DFT results

| crystal | case | functional | remark | d_min(Si_ads-Ru_surf) [angstrom] |
|---|---|---|---|---|
| SiH₃ on the Ru(0001) surface covered by one monolayer of H occupying fcc threefold hollows | coverage 0.99 × 10¹⁴ cm⁻², molecular state | RPBE | a bond of the surface opens | 2.45 |